Simulation summary

At the HISS level, a neutral Al vacancy (site 3 of 3) in Sc4Al3N7 (Cm) (42-atom cell) (remark: doubtful: the moment doesn't fit the electron count, so bands are partly filled on this k-mesh) shows a theoretical widest gap near the Fermi level of 0.621 eV, a theoretical gap between filled and empty levels of 0.000 eV, a net spin moment of the cell of 1.5 μB and a largest spin moment on one atom of 0.635 μB.